formula  space group  system  method  remark  result
Pca2₁ Hf₀.₅Zr₀.₅O₂ with 6.25% Ni on cation sites, compensated by vacancies on 3.12% of O sites  -  0 GPa, Hf₁₅Zr₁₅Ni₂O₆₂ quasirandom supercell, single configuration  r²SCAN+rVV10  -  mean Born effective charge of Ni 2.16 e; mean Born effective charge of Hf 5.20 e; mean Born effective charge of Zr 5.31 e; mean Born effective charge of O -2.61 e
wurtzite AlN  P63mc  Ga migration by the interstitial mechanism, path: the lowest for long-range travel within one plane, charge +1  r2SCAN  a rival form or path lies close; not checked against measurements  lowest principal value of the saddle's elastic dipole less the ground state's orientation average (positive if it expands the crystal) -1.2 eV; middle principal value of the saddle's elastic dipole less the ground state's orientation average (positive if it expands the crystal) 2.0 eV; highest principal value of the saddle's elastic dipole less the ground state's orientation average (positive if it expands the crystal) 5.5 eV
rhombohedral molybdenum disulfide  -  substitutional B impurity at the Mo site, μi = μi(pure element) for every species  HSE06  a hybrid suits this metal reservoir poorly; not checked against measurements  formation energy with Fermi level in mid gap 5.16 eV; most stable charge with Fermi level in mid gap -1 e; formation energy with Fermi level at valence band top (charge 0) 5.59 eV; formation energy with Fermi level at valence band top (charge -1) 5.83 eV; formation energy with Fermi level at valence band top (charge -2) 6.69 eV
reaction ZrCp2* → Zr(cyclo[CCHCHCHCH])(Cp)* + H* on Si-terminated ZrSi2(021) (axes c < a < b)  -  -  harmonic transition-state theory on rev-vdW-DF2  this method missed its lab check on barriers  log10 of the forward rate constant in s⁻¹ (200 °C) 9.4; log10 of the forward rate constant in s⁻¹ (300 °C) 10.1; log10 of the forward rate constant in s⁻¹ (400 °C) 10.5; log10 of the backward rate constant in s⁻¹ (300 °C, per site at unit coverages) -1.0